## GeCrTe3, sheet
PET-OMat-S (machine-learned potential) results
enthalpy of formation: -0.18 eV atom⁻¹

## Y2ScInN4 (110) [P4mm, tetragonal], film thickness 7.1 Å
DFT (PBEsol) results
mean distance to the closest neighbouring atom: 2.262 Å
height difference between the highest and lowest nuclei in the film: 4.804 Å
shortest nearest-neighbor distance: 2.150 Å

## CuO [P42/mmc], neutral Cu vacancy, 32-atom cell
DFT (PBEsol) results
N(E) within ~0.4 eV of E_F: 0.534 states/eV per atom

## δ′-dititanium nitride (110) [I41/amd, tetragonal], film thickness 4.4 Å
DFT-LDA results
N(E) within ~0.2 eV of E_F: 1.244 states/eV per atom